Sn-substituted AlN (P63mc, Al-site dopant fraction 2.78%, dopant concentration 1.3×10²¹ cm⁻³), periodic neutral impurities, r2SCAN lattice of the undoped host, spin-orbit coupling neglected | LAK on r2SCAN geometries (remark: not checked against measurements) | calculated mean in-gap impurity-band position ⟨E<sub>IB</sub>⟩ − E<sub>VBM</sub> (majority spin): 3.79 eV | calculated onset of the in-gap majority-spin impurity band (VBM set to zero): 3.62 eV | calculated energy above E<sub>v</sub> of the top of the majority-spin impurity band in the band gap: 3.86 eV | fractional occupation of the majority-spin impurity band in the band gap: 100 % | projection of the spin-up (majority) in-gap impurity band onto the Sn atom: 32 % | total projected weight on Sn's neighbors of the in-gap impurity states in the majority spin channel: 53 %